Simulation summary

formula & system & method & remark & result \\
\hline
β-Si3N4(0001) surface without terminating groups & etch step CHF3(g) → CHF (on 1 N) + 2 F (each on 1 Si), with the surface's Si-N parted (CHF3 breaking its C-F bond), in-plane cell area of 1.50 nm² & rev-vdW-DF2//r²SCAN+rVV10 & not checked against measurements; the surface is metastable, as it has a lower form & activation energy relative to the start of the reaction path 0.14 eV; transition-state energy minus the sum of the isolated reactant energies -0.61 eV; reverse barrier 4.77 eV \\
H-terminated Si(001)-(2×1) except at the reaction site & reaction SiH2Cl* + H* → SiH2* + HCl(g) (elimination from an adsorbed fragment; the group's Cl leaves with the other site's H, and its Si atom bonds to that site) at the two atoms of one dimer (Si-SiH2Cl and Si-H), surface supercell of 2.36 nm² & ωB97M-V//r²SCAN+rVV10 & not checked against measurements & activation energy from the start of the reaction path 2.97 eV; reverse barrier from the adsorbed products 0.85 eV \\
amorphous SiO2 with 4.1 OH/nm² & reaction OctSH → C8H17S* + H* (by S-H scission, opening one of the surface's Si-O bonds; OctSH = 1-octanethiol), supercell area of 2.90 nm² & rev-vdW-DF2//r²SCAN+rVV10 & r2SCAN+rVV10 missed its lab check on barriers; a lower path may exist; one patch of a glass that a learned potential made; the slab has a lower form & transition-state energy relative to the adsorbed state 1.75 eV; transition-state level, with the zero of energy at the separated reactants 0.75 eV \\
H-covered Si(001)-2×1 & reaction Si2H6(g) + H* → Si2H5* + H2(g) (exchange with a surface group; the molecule's Si atom gives one of its own H atoms to the leaving group, and takes the surface's) at a surface Ge atom next to Ge, 2.36 nm² cell & HSE06-D3(BJ)//r²SCAN+rVV10 & not checked against measurements & forward reaction barrier from the adsorbed state 2.25 eV; ΔE‡ measured from the infinitely separated reactants 1.72 eV; reverse barrier from the adsorbed products 2.41 eV; energetic span δE, max(Ej − Ei) with state j after state i, desorption included 2.25 eV \\